With PBEsol ΔSCF on r²SCAN+rVV10 geometries, we obtain for a C atom (in a molecule with no bond to the surface; bonded to H and 2 N; C-N 1.32 to 1.34 Å) of intact adsorbed 1,2,4-triazole on α-cristobalite SiO2(101) surface with 2.4 OSi(CH3)3 and 2.4 OH groups per nm² (at a coverage of 0.61/nm²) (remark: its lab check passed, but had no case like this; one of several forms of this termination) a C 1s core ionization energy (relative to the vacuum level of the surface with no adsorbate, calibrated using one experimental peak) of 291.67 eV.
Calculations on a C atom (bonded to 3 H and N; one of 6 alike) of intact adsorbed P(NMe2)3 on bare (111)-oriented copper surface (at a coverage of 1.14/nm²) with r²SCAN ΔSCF on r²SCAN+rVV10 geometries (remark: its lab check passed, but had no case like this; the hole is probably overscreened in this small cell) yield a C 1s core-level binding energy relative to EF (calibrated against one experimental peak) of 285.67 eV.
Calculations on a C atom (bonded to H and 2 C) of intact adsorbed acetylacetone (enol) on fluorinated anatase TiO2(101), with 5.2 terminal F and 5.2 bridging F per nm² (coverage 0.86 per nm²) with r²SCAN ΔSCF on r²SCAN+rVV10 geometries (remark: its lab check passed, but had no case like this; a bond of the surface opens) yield a C 1s core ionization energy (relative to the vacuum level of the surface with no adsorbate, calibrated using one experimental peak) of 291.35 eV.
Calculations on a C atom (in C5MoO5; bonded to O and Mo; one of 2 alike) of reacted Mo(CO)6 (split into C5MoO5 (on Ni) and CO (on Ni)) on bare (111)-oriented nickel surface (at a coverage of 1.20/nm²) with RPBE ΔSCF on r²SCAN+rVV10 geometries (remark: its lab check passed, but had no case like this; other products may be lower) yield a C 1s core-level binding energy relative to EF (calibrated against one experimental peak) of 285.38 eV.
Calculations on a C atom (in C8H23HfN4; bonded to 3 H and N; one of 7 alike) of reacted Hf(NMe2)4 (split into C8H23HfN4 (on C) and H (on C)) on clean diamond(100)-(2×1) surface with symmetric dimers (at a coverage of 0.99/nm²) with r²SCAN ΔSCF on r²SCAN+rVV10 geometries (remark: its lab check passed, but had no case like this; other products may be lower) yield a C 1s core ionization energy (relative to the vacuum level of the surface with no adsorbate, calibrated using one experimental peak) of 291.06 eV, a C 1s binding energy shift relative to the substrate peak of 0.11 eV, a C 1s XPS shift due to initial-state effects, measured from the substrate's own peak of -1.06 eV and a final-state term of ΔEB(C 1s) relative to the substrate peak of 1.17 eV.
With PBEsol ΔSCF on r²SCAN+rVV10 geometries, we obtain for a C atom (in C4H10Ga; bonded to 3 H and C; C-C 1.53 Å) of the adsorbed product of the step O-H* + GaEt3 → O-GaEt2* + C2H6 on (010) β-Ga2O3 hydroxylated to 5.8 bridging and 5.8 terminal OH/nm² (at a coverage of 0.73/nm²) (remark: its lab check passed, but had no case like this; the product may have lower forms) a C 1s core ionization energy (relative to the vacuum level of the surface with no adsorbate, calibrated using one experimental peak) of 289.82 eV.
Calculations on a C atom (bonded to 2 H, C and Al, and to Zr of the surface) of intact adsorbed AlEt3 on clean monoclinic ZrO2(-111) slab (at a coverage of 0.75/nm²) with HSE06 ΔSCF on r²SCAN+rVV10 geometries (remark: its lab check passed, but had no case like this) yield a C 1s core ionization energy (relative to the vacuum level of the surface with no adsorbate, calibrated using one experimental peak) of 288.64 eV.
Calculations on a C atom (in a molecule with no bond to the surface; bonded to 3 H and N; one of 4 alike) of intact adsorbed Mo(NtBu)2(NMe2)2 on β-Si3N4 (0001) facet functionalized with NH2 at 6.0/nm² and NH at 6.0/nm² (at a coverage of 0.67/nm²) with HSE06 ΔSCF on r²SCAN+rVV10 geometries (remark: its lab check passed, but had no case like this) yield a C 1s core ionization energy (relative to the vacuum level of the surface with no adsorbate, calibrated using one experimental peak) of 289.90 eV.
With PBEsol ΔSCF on r²SCAN+rVV10 geometries, we obtain for a C atom (in CH3; bonded to 3 H, and to Si of the surface) of reacted Pt(MeCp)Me3 (split into C2H6Pt (on Ni and Si), C6H7 (on Ni and Si) and CH3 (on Si)) on bare (010) surface of NiSi (space group Pnma, b < a and b < c) (at a coverage of 0.89/nm²) (remark: its lab check passed, but had no case like this; the thin slab distorts; the surface is metastable, as it has a lower form; other products may be lower) a C 1s core-level binding energy relative to EF (calibrated against one experimental peak) of 283.66 eV.
Calculations on a C atom (bonded to 2 H, N and C; one of 4 alike) of intact adsorbed Hf(NEtMe)4 on hydroxylated monoclinic HfO2(-111) slab carrying 2.3 terminal OH groups, 2.3 bridging OH groups and 2.3 H2O molecules per square nanometer of surface (at a coverage of 0.76/nm²) with HSE06 ΔSCF on r²SCAN+rVV10 geometries (remark: its lab check passed, but had no case like this; at best metastable, as a reacted form is lower; a bond of the surface opens) yield a C 1s core ionization energy (relative to the vacuum level of the surface with no adsorbate, calibrated using one experimental peak) of 290.05 eV.
With HSE06 ΔSCF on r²SCAN+rVV10 geometries, we obtain for a C atom (bonded to O and 2 C, and to O of the surface) of intact adsorbed acetylacetone (enol) on hydroxylated hexagonal La2O3(0001) surface at a coverage of 10.0 OH nm⁻² (at a coverage of 0.83/nm²) (remark: its lab check passed, but had no case like this; one of several forms of this termination; the surface is metastable, as it has a lower form; at best metastable, as a reacted form is lower; a bond of the surface opens; a little less sure, as it converged slowly) a C 1s core ionization energy (relative to the vacuum level of the surface with no adsorbate, calibrated using one experimental peak) of 291.38 eV.
Calculations on a C atom (bonded to H, 2 C and Ru; C-C 1.50 to 1.54 Å, C-Ru 2.15 Å; one of 2 alike) of intact adsorbed (benzene)(1,3-cyclohexadiene)ruthenium on bare Co(0001) (coverage 1.19 per nm²) with RPBE ΔSCF on r²SCAN+rVV10 geometries (remark: its lab check passed, but had no case like this; partly dissociated, with a bond stretched by over 18%) yield a C 1s core-level binding energy relative to EF (calibrated against one experimental peak) of 283.86 eV.
With HSE06 ΔSCF on r²SCAN+rVV10 geometries, we obtain for a C atom (bonded to 3 H and C; one of 8 alike) of intact adsorbed Hf(OiPr)4 on amorphous Al2O3 with a surface OH density of 7.2 nm⁻² (at a coverage of 0.45/nm²) (remark: its lab check passed, but had no case like this; one small patch, and a learned potential made the glass; the surface is metastable, as it has a lower form) a C 1s core ionization energy (relative to the vacuum level of the surface with no adsorbate, calibrated using one experimental peak) of 289.47 eV.
Calculations on a C atom (bonded to 3 H and N; C-N 1.49 Å; one of 5 alike) of intact adsorbed Al(NMe2)3 on bare CoSi2(111), ending in a Si-Co-Si trilayer (coverage 0.91 per nm²) with r²SCAN ΔSCF on r²SCAN+rVV10 geometries (remark: its lab check passed, but had no case like this) yield a C 1s core-level binding energy relative to EF (calibrated against one experimental peak) of 285.43 eV.
With r²SCAN ΔSCF on r²SCAN+rVV10 geometries, we obtain for a C atom (in C6H14NSi; bonded to 3 H and C; one of 4 alike) of reacted SiH3(NiPr2) (split into C6H14NSi (on Ta) and 3 × H (on Ta)) on bare (110)-oriented tantalum surface (at a coverage of 0.81/nm²) (remark: its lab check passed, but had no case like this; other products may be lower; the hole is probably overscreened in this small cell; a charge-transfer final state, so the main line may lie higher) a C 1s core-level binding energy relative to EF (calibrated against one experimental peak) of 284.61 eV.
With r²SCAN ΔSCF on r²SCAN+rVV10 geometries, we obtain for a C atom (bonded to 2 O and C, and to C of the surface) of intact adsorbed acetic acid on bare 4H-SiC(11-20) (coverage 0.93 per nm²) (remark: at best metastable, as a reacted form is lower) a C 1s core ionization energy (relative to the vacuum level of the surface with no adsorbate, calibrated using one experimental peak) of 293.48 eV, a C 1s binding energy shift relative to the substrate peak of 5.67 eV, a C 1s XPS shift due to initial-state effects, measured from the substrate's own peak of 4.55 eV and a final-state term of ΔEB(C 1s) relative to the substrate peak of 1.12 eV.